First-principles data

crystal; symmetry; system; theory; remark; result
Re3P4; P-1; -; HSE; -; near-Fermi-level density of states (DOS, window half-width ≈ 0.4 eV) 0.291 states/eV per atom
Ni2GaSi; P4/mmm; cobalt on the nickel site, 1 in 16; LDA; -; near-Fermi-level density of states (DOS, window half-width ≈ 0.4 eV) 0.303 states/eV per atom
CsSnTe2S; P-1; chlorine on the sulfur site, 1 in 6; PBEsol+D3; doubtful: it includes the strain energy of another functional's geometry; substitutional energy -0.69 eV
Ni7RhAl8; Fd-3m; far pair; r²SCAN; -; "near-Fermi-level density of states (DOS, window half-width ≈ 0.4 eV) 0.432 states/eV per atom; pair association energy (negative favors association) 0.037 eV"